First-principles data

AcAgOSe (P4/nmm, No. 129), +0.5% biaxial strain in the (110) plane by r2SCAN meta-GGA (remark: without LO-TO splitting) => highest Γ-point phonon frequency 424 cm-1
CuHf2Nb2 (I4/mmm, No. 139) by PET-OMat-S (machine-learned potential) => formation energy from the elements -0.07 eV/atom